Simulation summary

Crystal; System; Theory; Remark; Change in adsorption energy from the clean surface (positive if weaker) [eV]
H₂ adsorbed on the Mo(321) surface precovered with 2.7 × 10^14 CH₂CHCH₂/cm²; supercell area of 1.11 nm²; RPBE//rev-vdW-DF2; "the same calculation in rev-vdW-DF2 missed its lab check on clean surfaces; it may split as it lands"; 0.24
adsorbed CH₃CH₂I on chd-precovered (1.9 nm⁻²) Ru(0001); 1.59 nm² cell, chd: 1,3-cyclohexadiene; RPBE//rev-vdW-DF2; "the same calculation in rev-vdW-DF2 missed its lab check on clean surfaces; the clean surface's cell may differ in width"; 0.42
HCOOH adsorbed on a (111) iridium surface already carrying 1.2 ethylcyclopentadienyl ligands per square nanometer; supercell area of 1.61 nm²; rev-vdW-DF2; "this method missed its lab check on clean surfaces; the clean surface's cell may differ in width"; 0.10
CH₂CH₂OH on Cp-precovered Rh(111) (1.9 Cp/nm²); supercell area of 1.57 nm²; r2SCAN+rVV10//rev-vdW-DF2; "the same calculation in rev-vdW-DF2 missed its lab check on clean surfaces; the slab's lower magnetic state isn't used; the clean surface's cell may differ in width"; 0.16